At the DFT-LDA level, a 5-layer stack of InSe in AbbA BccB AbbA CaaC AbbA stacking (sites lettered from the bottom, anions in capitals) (remark: not checked against measurements) shows a distance between neighboring atomic planes at the interface of layers 1 and 2 from the bottom of 2.869 Å, a distance between neighboring atomic planes at the interface of layers 2 and 3 from the bottom of 2.870 Å, a distance between neighboring atomic planes at the interface of layers 3 and 4 from the bottom of 2.872 Å and a distance between neighboring atomic planes at the interface of layers 4 and 5 from the bottom of 2.871 Å.
At the DFT-LDA level, a 6L WS2 stack with AbA BcB AbA CaC AbA BcB stacking (sites lettered from the bottom, anions in capitals) (remark: not checked against measurements) shows a distance between neighboring atomic planes at the interface of layers 1 and 2 from the bottom of 2.934 Å, a distance between neighboring atomic planes at the interface of layers 2 and 3 from the bottom of 2.940 Å, a distance between neighboring atomic planes at the interface of layers 3 and 4 from the bottom of 2.944 Å, a distance between neighboring atomic planes at the interface of layers 4 and 5 from the bottom of 2.942 Å and a distance between neighboring atomic planes at the interface of layers 5 and 6 from the bottom of 2.934 Å.
According to r²SCAN+rVV10, a 4-layer stack of GaS in AbbA BccB AbbA BaaB stacking (sites lettered from the bottom, anions in capitals) has a distance between neighboring atomic planes at the interface of layers 1 and 2 from the bottom of 3.182 Å, a distance between neighboring atomic planes at the interface of layers 2 and 3 from the bottom of 3.176 Å and a distance between neighboring atomic planes at the interface of layers 3 and 4 from the bottom of 3.207 Å.